Calculated properties

Calculations on a surface O atom (bonded to 3 Zn, and to B of the adsorbate; 0.1 Å above the adsorbate-free surface's top heavy atom) beside reacted BCl3 (split into BCl2 (on O and Zn) and Cl (on Zn)) on bare (10-10) facet of hexagonal wurtzite ZnO (coverage 0.75 per nm²) with PBEsol ΔSCF on r2SCAN+rVV10 geometries (remark: its lab check passed, but had no case like this; other products may be lower) yield a BE(O 1s) relative to E$_{vac}$ of the surface prior to adsorption (single-line experimental calibration) of 537.49 eV and an O 1s chemical shift referenced to the substrate's own O 1s line of 1.87 eV. With r2SCAN+rVV10, we obtain for platinum adatom on free-standing single-layer 1T-ZrS$_{2}$ (remark: at one charge the adatom has sunk in, nearly as a split interstitial; such values missed their lab check) a (2+/0) defect level above the top of the valence band of 0.08 eV, a (2+/0) defect level below the bottom of the conduction band of 1.46 eV and a defect level ε(+2/0) with respect to the vacuum level of -6.72 eV. Calculations on an O atom (in Cl2OV; bonded to V, and to Hf of the surface) of the adsorbed product of the step O-H* + VOCl3 → O-VOCl2* + HCl on hydroxylated m-HfO$_{2}$(-111) with terminal and bridging OH coverages of 2.3 and 2.3 nm⁻² (coverage 0.76 per nm²) with HSE06 ΔSCF on r2SCAN+rVV10 geometries (remark: not checked against measurements; the product may have lower forms) yield an O 1s binding energy shift relative to O bonded to V in gas-phase VOCl$_{3}$ of -2.72 eV. With optB88-vdW//rev-vdW-DF2, we obtain for the reaction Zr(N(CH3)2)4(g) + 3/2 [Al(N(CH3)2)3]2(g) → ZrAl3(s) + 13 CH3NCH2(g) + 13/2 H2(g) (remark: this method missed its lab check, putting depositions too far uphill) a ΔE$_{el}$ for the reaction of 21.30 eV, a reaction free energy ΔG(T = 200 °C, p$_{i}$ = 1 bar for each gas) of 6.70 eV, a reaction free energy ΔG(T = 300 °C, p$_{i}$ = 1 bar for each gas) of 4.15 eV and a reaction free energy ΔG(T = 400 °C, p$_{i}$ = 1 bar for each gas) of 1.59 eV. Calculations on an O atom (bonded to 2 In and 2 Ga; 3.44 Å from the defect) at an O vacancy (charge 0; the missing O was bonded to 2 In, 1 Ga and 1 Zn; nearest metals Zn at 1.5 Å, Ga at 1.7 Å, In at 2.2 Å, In at 2.7 Å and In at 3.2 Å) in amorphous In-Ga-Zn oxide (In:Ga:Zn = 3:2:1) with r²SCAN (remark: not checked against measurements; a learned potential made the glass; with the core hole its sign may differ) yield an O 1s binding energy shift in the initial-state approximation, relative to the O mean in the pristine film of 0.60 eV and an O 1s binding energy shift without final-state effects, relative to the same atom in the absence of the defect of 0.00 eV. With PBEsol ΔSCF on HSE06 geometries, we obtain for an N atom (bonded to 1 H at 1.04 Å, 1 N at 1.52 Å and 2 Si at 1.93 to 1.96 Å; 1.5 Å from the defect's centre; 2.2 Å into the amorphous Si3N4 from the interface at the Ga face (0001) of GaN) at an N dangling bond (backed by two Si and one Ga) (charge +1; 1.4 Å into the amorphous Si3N4 from the interface at the Ga face (0001) of GaN) in a stack of polar-oriented GaN with Si$_{3}$N$_{4}$ overlayers (remark: atoms' shifts narrowly missed their lab check; one small model of the interface) a N 1s CLS vs. the same atom with the defect absent of 3.03 eV, a contribution of initial-state effects to the nitrogen 1s XPS shift compared with the same atom without the defect of 3.47 eV and a contribution of final-state screening to the nitrogen 1s XPS shift compared with the same atom without the defect of -0.44 eV. With GGA-PBEsol, we obtain for aluminum atoms randomly occupying silicon lattice sites in TiSi$_{2}$ (Fddd, no. 70) (11.9 per 100 lattice sites, or 18% of the Si sites) a ρ of 4.03 g/cm³ and a volume change relative to the perfect crystal with the same number of lattice sites (uncertainty at least 0.5 percentage points) of 3.3 %. Calculations on C on O's site next to Ga on Al's site in alpha-Al2O3 (R-3c) (charge +1, spin 1/2, about C1 symmetry) with r2SCAN on HSE06 geometries (remark: this charge is never the stable one) yield a total spin population on the Al atoms of 0.07 electrons, a total spin population on the C atoms of 0.66 electrons, a total spin population on the Ga atoms of 0.03 electrons and a total spin population on the O atoms of 0.25 electrons.